Task: estimate the HISS result for an N dangling bond (backed by three Ga) with added H near the interface of SiO2 on the polar faces of GaN (depth 1.1 Å in the GaN, N-polar (0001̄) face against SiO₂, interface 2) (remark: one site in one model; shallow levels aren't counted; a lower structure may be missing).
Answer: stable charge across the gap of GaN 0.00 e

Task: estimate the HISS result for Si on Ga's site near the interface of Si3N4 on the polar faces of GaN (interface 1: Ga-polar GaN(0001) against Si₃N₄, site 5.9 Å into GaN with 4 N neighbours) (remark: one site in one model; shallow levels aren't counted).
Answer: stable charge across the gap of GaN 1 e